Calculated properties

At the DFT (PBEsol) level, rhombohedral NbIr<sub>3</sub> (space group R-3m) shows a bulk modulus of 346 GPa.
According to HSEsol, the orthorhombic V<sub>4</sub>Pd(100) surface (space group Fmmm) (10.7 Å film) (remark: doubtful: it includes the strain energy of another functional's geometry) has a surface energy of 2.74 J/m².
According to r²SCAN+rVV10+SOC, a gallium-on-aluminum substitution (next to 6 Al and 8 Ru) in orthorhombic Ru<sub>3</sub>CuAl<sub>4</sub> (space group Pmmm) (1 in 16) (remark: doubtful: it includes the strain energy of another functional's geometry) has a substitution energy of 0.79 eV.
At the MS-PBEl level, orthorhombic YbAuIn<sub>2</sub> (space group Cmcm) (remark: 4f levels left out) shows a calculated band gap of 0.00 eV.
According to HISS, orthorhombic NiCu<sub>5</sub> (space group Amm2) has a density of states within about 0.4 eV of the Fermi level of 0.246 states/eV per atom.
At the DFT (PBEsol) level, InGaSe2 (space group Pmn21) shows a lattice constant a of 3.971 Å, a lattice constant b of 4.489 Å, a lattice constant c of 10.60 Å, a density of 6.019 g/cm³, a mean distance to the nearest neighbour of 2.526 Å and a mean distance from Ga to its 4 nearest neighbours of 2.540 Å.
At the rev-vdW-DF2 level, the cubic RuPtZnAl(110) surface (space group F-43m) (4.2 Å film) (remark: doubtful: it includes the strain energy of another functional's geometry) shows a surface energy of 2.09 J/m².
At the HSE06 hybrid DFT level, neutral antisite antimony on the selenium sublattice in tetragonal AgCu<sub>2</sub>SbSe<sub>4</sub> (space group I-42m) (32-atom cell, from the pure elements) (remark: doubtful: it includes the strain energy of another functional's geometry) shows a formation energy of 1.38 eV.
At the DFT (PBEsol) level, the monoclinic K<sub>2</sub>AgAuS<sub>2</sub>(010) surface (space group C2/m) (6.3 Å film) shows a calculated smallest direct gap of 2.149 eV.
According to N12, a neutral Ar interstitial in Au7Ag2 (space group P-31m) (27-atom cell) (remark: doubtful) has a density of states within about 0.4 eV of the Fermi level of 0.285 states/eV per atom.
According to HSE06 hybrid DFT, CaSn2Te3 (space group P-3m1) has a mean electron effective mass of 0.18 electron masses.
According to CHGNet 0.3.0 (machine-learned potential), orthorhombic Sr<sub>2</sub>Ca<sub>2</sub>FePtO<sub>8</sub> (space group Amm2) (remark: doubtful: the cell and its end members may not have kept one structure) has an energy of mixing from Sr4FePtO8 and Ca4FePtO8 in the Cmmm structure of 7.635 meV/atom.
At the MACE-MPA-0 (machine-learned potential) level, monoclinic Sr<sub>4</sub>Pb<sub>4</sub>Si<sub>3</sub>Ge (space group Pm) shows a formation energy of -0.25 eV per atom.
At the SCAN+rVV10 level, a selenium-on-arsenic substitution in enargite Cu<sub>3</sub>AsS<sub>4</sub> (1 in 4) (remark: doubtful: it includes the strain energy of another functional's geometry) shows a substitution energy of 1.65 eV.
At the r²SCAN+rVV10 level, neutral hydrogen at an interstitial site in cubic NbCo<sub>4</sub>Ag (space group F-43m) (24-atom cell) shows a density of states within about 0.4 eV of the Fermi level of 0.875 states/eV per atom, a spin polarisation near the Fermi level of -45.25 %, a net spin moment of the cell of 22.44 μB and a largest spin moment on one atom of 1.793 μB.
At the HISS level, MgSc3N (space group P1) shows a density of states within about 0.4 eV of the Fermi level of 0.591 states/eV per atom.
At the DFT (PBEsol) level, a tin-on-vanadium substitution in orthorhombic Cs<sub>2</sub>AgVS<sub>4</sub> (space group Fddd) (25% Sn) shows a largest spin moment on one atom of 0.077 μB.
At the DFT (PBEsol) level, the tetragonal K<sub>4</sub>AgCl<sub>5</sub>(100) surface (space group I4) (9.5 Å film) shows a calculated band gap of 3.03 eV.
According to HISS, a germanium-on-bismuth substitution in a sheet of SrBiSe<sub>2</sub>F (1 in 4) (remark: doubtful) has a net spin moment of the cell of 0.500 μB and a largest spin moment on one atom of 0.122 μB.
According to SevenNet-l3i5 (machine-learned potential), orthorhombic Y<sub>3</sub>IrO<sub>7</sub> (space group C222<sub>1</sub>) (remark: not the ground state) has a formation energy of -2.66 eV per atom.
According to r2SCAN meta-GGA, orthorhombic Cu<sub>4</sub>Zn<sub>2</sub>SiGeSe<sub>8</sub> (space group Amm2) (remark: doubtful: the gap is so narrow that the bands may be inverted) has a mean electron effective mass of 0.08 electron masses.
At the v2-sregTM level, L12 ZrRh3 (space group Pm-3m) shows a density of states within about 0.4 eV of the Fermi level of 0.888 states/eV per atom.
According to r2SCAN meta-GGA, the (10-10) surface of La3CoAl3Si2 (space group P-62m) (6.1 Å film) has a work function of 2.97 eV.
According to r2SCAN meta-GGA, Co substituting for Zn in MgRh4ZnGa2 (space group P4/mmm) (1 in 4) has a substitution energy of 1.20 eV.